Computed values

PBE+U predicts that SrBi2Ni2O7 in C2 has a cell volume per atom of 17.0 Å^3/atom.
PBEsol gives NaLi$_6$Sc in R$\bar{3}$m a cell volume per atom of 21.9 Å^3/atom.